DFT results

r2SCAN run on ordered Sc0.6In0.4N [Immm, no. 71], biaxially strained by +3% in the (100) plane (remark: doubtful) finished: relative permittivity εr (electronic contribution, averaged over directions) = 8.970, n_avg (long-wavelength limit, mean over directions) = 2.995
PBEsol run on Ba2Cu2Cd2O5 [C2/m, no. 12] (remark: doubtful) finished: relative permittivity εr (electronic contribution, averaged over directions) = 6.759, n_avg (long-wavelength limit, mean over directions) = 2.600
PBEsol run on ordered Hf0.5Zr0.5O2 [P-4m2, no. 115], biaxially strained by +2.4% in the (001) plane finished: relative permittivity εr (electronic contribution, averaged over directions) = 5.404, n_avg (long-wavelength limit, mean over directions) = 2.325, signed birefringence (nε − nω) = -0.173
PBEsol run on KSbF6 [Fm-3m, no. 225], +0.5% strain applied along the [001] axis finished: relative permittivity εr (electronic contribution, averaged over directions) = 1.660, n_avg (long-wavelength limit, mean over directions) = 1.289, signed birefringence (nε − nω) = -0.001
r²SCAN+D3(BJ) run on ordered MgSn0.5Si0.5N2 [I-4, no. 82] finished: relative permittivity εr (electronic contribution, averaged over directions) = 4.807, n_avg (long-wavelength limit, mean over directions) = 2.192, signed birefringence (nε − nω) = 0.083